Calculated properties

Task: estimate the DFT-PBE result for the wurtzite gallium phosphide (112̄0) surface (5.8 Å thick film).
Answer: surface energy 0.7 J/m^2
Measurements on GaP (F-43m) find a surface energy of 0.94 J/m² ((110) face, fracture energy, fracture experiments).

Q: What does DFT-PBEsol give for the β-nickel monoaluminide (110) surface (12.1 Å thick film)?
A: The surface energy is 1.8 J/m^2.

Task: estimate the optB86b-vdW result for the HfMo (010) surface (Cmmm) (14.7 Å thick film) (remark: doubtful: it includes the strain energy of another functional's geometry).
Answer: surface energy 1.9 J/m^2

Q: What does PBE+D3(BJ) give for the In₃PAsSb (010) surface (Imm2) (8.9 Å thick film) (remark: doubtful: it includes the strain energy of another functional's geometry)?
A: The surface energy is 0.6 J/m^2.

Task: estimate the DFT (LDA) result for a (010)-oriented surface of modderite (cobalt arsenide) (7.0 Å thick film) (remark: doubtful: it includes the strain energy of another functional's geometry).
Answer: surface energy 1.6 J/m^2

Task: estimate the optB88-vdW result for the ZrTaN₂ (101̄0) surface (P3̄m1) (5.2 Å thick film) (remark: doubtful: it includes the strain energy of another functional's geometry).
Answer: surface energy 2.0 J/m^2

Task: estimate the MACE-MPA-0 (machine-learned potential) result for a (110)-oriented surface of tantalum dioxide (TaO₂) (I4₁/amd) (5.7 Å thick film).
Answer: surface energy 1.5 J/m^2

Task: estimate the DFT-PBEsol result for the (11-20) surface of Al2NP (P3m1) (6.9 Å film).
Answer: surface energy 0.5 J/m^2

Q: What does DFT-PBE give for the (110) surface of MgZnO2 (P4/mmm) (12.6 Å film) (remark: doubtful: it includes the strain energy of another functional's geometry)?
A: The surface energy is 0.5 J/m^2.

Task: estimate the DFT-PBE result for the (11-20) surface of CuPt-ordered InGaSb2 (R3m) (6.8 Å film).
Answer: surface energy 0.4 J/m^2

Q: What does WC give for the Pb₂SSe (100) surface (P4/nmm) (8.6 Å thick film) (remark: doubtful: it includes the strain energy of another functional's geometry)?
A: The surface energy is 0.4 J/m^2.

Task: estimate the DFT (r2SCAN) result for the (11-20) surface of NbMoN2 (P-6m2) (8.7 Å film).
Answer: surface energy 2.3 J/m^2

Task: estimate the DFT (r2SCAN) result for the zinc-blende aluminum nitride (110) surface (4.6 Å thick film).
Answer: surface energy 2.6 J/m^2

Q: What does MEAM (force field) give for the TiNiAl₂ (100) surface (I4/mmm) (6.5 Å thick film)?
A: The surface energy is 1.3 J/m^2.

Task: estimate the DFT-PBE result for the (110) surface of L10 NiCu (P4/mmm) (7.0 Å film).
Answer: surface energy 2.1 J/m^2

Q: What does MACE-MPA-0 (machine-learned potential) give for a (111)-oriented surface of copper (Cu) (Fm3̄m) (8.2 Å thick film)?
A: The surface energy is 1.2 J/m^2.
Experiment gives Cu (Fm-3m) a mean surface energy of 1.72 J/m² (at melting point).

Q: What does DFT-PBE give for the (10-10) surface of PtSb2 (P-3m1) (10.4 Å film)?
A: The surface energy is 0.6 J/m^2.

Q: What does MACE-MPA-0 (machine-learned potential) give for the (11-20) surface of Hf4N3 (R3m) (6.4 Å film)?
A: The surface energy is 2.0 J/m^2.

Task: estimate the DFT (LDA) result for the (11-20) surface of Al2CS (R3m) (3.4 Å film) (remark: doubtful: it includes the strain energy of another functional's geometry).
Answer: surface energy 0.9 J/m^2

Task: estimate the DFT-PBEsol result for the Ti₃Nb₃Bi₂ (101̄0) surface (R32) (8.7 Å thick film).
Answer: surface energy 1.6 J/m^2

Task: estimate the DFT (LDA) result for the In₂AlSb₃ (112̄0) surface (P3m1) (4.5 Å thick film) (remark: doubtful: it includes the strain energy of another functional's geometry).
Answer: surface energy 0.5 J/m^2

Task: estimate the DFT (LDA) result for the (100) surface of tetragonal WO3 (P4/ncc) (7.9 Å film) (remark: doubtful: it includes the strain energy of another functional's geometry).
Answer: surface energy 1.2 J/m^2

Q: What does PET-OMat-S (machine-learned potential) give for the Al₂MnCu (110) surface (P4/mmm) (5.9 Å thick film)?
A: The surface energy is 1.5 J/m^2.

Q: What does PET-OMAD-S+D3(BJ) (machine-learned potential) give for the (001) surface of Ru2GeSi (P21) (9.5 Å film)?
A: The surface energy is 3.3 J/m^2.